crystal & system & method & remark & result \\
\hline
aminated m-HfO$_{2}$(001) slab carrying bridge-bonded NH$_{2}$ (3.8 nm⁻²) and bridge-bonded OH (3.8 nm⁻²) & reaction O-H* + MoO2Cl2 → O-MoO2Cl* + HCl at a full inhibitor layer of aniline (bound by aniline + NH2* → C6H6N* + NH3; 3.8 per nm²), less one molecule per cell,, surface cell area 1.06 nm², p = 10 Pa & transition-state theory on r2SCAN+rVV10 & not checked against measurements; from a constrained structure, not a true saddle; the slab has a lower form; the true top may be higher; with estimated vibrations & log10 of the site-normalised net rate (s⁻¹) at 250 °C, parallel reactions not considered -0.4; log10 of the site-normalised net rate (s⁻¹) at 400 °C, parallel reactions not considered 0.1; log10 of the site-normalised net rate (s⁻¹) at 550 °C, parallel reactions not considered 0.0 \\
clean TiN(100) surface & reaction Mo(CO)6 → Mo(CO)5* + CO* at a full inhibitor layer of 1-hexyne (bound by BuCCH → C6H9* + ½ H2; 5.6 per nm²), surface cell area 1.78 nm², p = 10 Pa & transition-state theory on optB88-vdW//r2SCAN+rVV10 & not checked against measurements; from a constrained structure, not a true saddle; the inhibitors move aside, over an unknown barrier; with estimated vibrations & log10 of the reaction probability per surface collision at 250 °C -43.0 \\
SiOCH model surface of methylated a-SiO$_{2}$ (2.8 Si-CH$_{3}$/nm², 1.4 OH/nm²) & reaction O-H* + AlH3(NMe3) → O-AlH2(NMe3)* + H2 (AlH3(NMe3) = trihydrido(trimethylamine)aluminium) at a full inhibitor layer of (dimethylamino)trimethylsilane (bound by SiMe3(NMe2) + H* → SiC3H9* + C2H7N; 0.7 per nm²), supercell area of 1.45 nm² & rev-vdW-DF2//r2SCAN+rVV10 & not checked against measurements; one patch of a glass that a learned potential made; the slab may have a lower form & ΔE$_{TS}$ (vs. separated reactants) 0.92 eV; surface reaction barrier starting from the adsorbed state 1.41 eV; shift of the transition-state energy by the inhibitor, inhibited less uninhibited surface, each at its best site 1.15 eV; final-state energy with products adsorbed, relative to reactants at infinite separation -0.10 eV; reaction energy including product desorption, relative to the separated reactants -0.22 eV \\
bare tungsten(110) & reaction [C4H9S]* + Ta(NMe2)5 → NMe2* + [C4H9S]Ta(NMe2)4 (Ta(NMe2)5 = pentakis(dimethylamido)tantalum) at a full inhibitor layer of butanethiol (bound by BuSH → C4H9S* + ½ H2; 6.1 per nm²), surface cell area 1.48 nm², p = 10 Pa & transition-state theory on rev-vdW-DF2//r2SCAN+rVV10 & not checked against measurements; a surface atom is drawn up, over an unknown barrier; an inhibitor lifts off the surface, over an unknown barrier; from a constrained structure, not a true saddle; with estimated vibrations & activation energy of the reaction from the adsorbed state, from the local Arrhenius slope at 250 °C 10.28 eV; log10 k$_{fwd}$ (k$_{fwd}$ in s⁻¹, adsorbed reactant) at 250 °C -89.5; log10 of the reaction probability per surface collision at 250 °C -105.6 \\
bare ruthenium(10-10) & reaction MoO2Cl2 → MoOCl2* + O* at a full inhibitor layer of aniline (bound by aniline → C6H6N* + ½ H2; 3.3 per nm²), surface cell area 0.92 nm², p = 10 Pa & transition-state theory on r2SCAN+rVV10 & not checked against measurements; an unconfirmed saddle; r2SCAN+rVV10's magnetism here may be an artefact; the inhibitors move aside, over an unknown barrier; with estimated vibrations & log10 k$_{r}$ (reverse reaction, k$_{r}$ in s⁻¹) at 400 °C 12.5; log10 of the one-way (forward) rate per site in s⁻¹ at 400 °C, with no reverse reaction 4.2 \\
Cu$_{2}$O(100) with 5.6 bridging OH/nm² standing in for copper's native oxide, carrying the product of the reaction O-H* + MoOF$_{4}$ → O-MoOF$_{3}$* + HF & H2 adsorbed, supercell area of 1.43 nm² & r2SCAN+rVV10 & not checked against measurements; the precursor's own reaction is doubtful & molecular adsorption energy (negative if bound) -0.10 eV \\
wurtzite CoO(0001) with 5.7 bridging OH per nm² (a model of cobalt's native oxide) & reaction Si(nPr)(OMe)3 → Si(nPr)(OMe)2* + OMe* (Si(nPr)(OMe)3 = trimethoxy(propyl)silane), 1.40 nm² cell & HSE06-D3(BJ)//r2SCAN+rVV10 & r2SCAN+rVV10 missed its lab check on barriers; a higher saddle may lie on the way; a lower path may exist & ΔE$_{TS}$ (vs. separated reactants) -0.67 eV \\
bare platinum(111) & reaction [C4H9O3P]H* + MoCl5 → [C4H9O3P]MoCl4* + HCl at a full inhibitor layer of butylphosphonic acid (bound by BuPO3H2 → PC4H10O3* + ½ H2; 4.8 per nm²), supercell area of 1.67 nm² & r2SCAN+rVV10 & not checked against measurements; from a constrained structure, not a true saddle; the products lie above the transition state & ΔE$_{TS}$ (vs. separated reactants) -0.33 eV \\